First-principles data

According to DFT (r2SCAN), a neutral indium vacancy (site 2 of 7) in In7PAsSb5 (P1) (28-atom supercell, elemental reference states) has an energy of formation of 2.86 eV.
According to OFR2, neutral antisite tin on the gallium sublattice in Au3InGaSn (P21/m) (24-atom supercell, elemental reference states) (remark: doubtful: it includes the strain energy of another functional's geometry) has an energy of formation of 0.25 eV.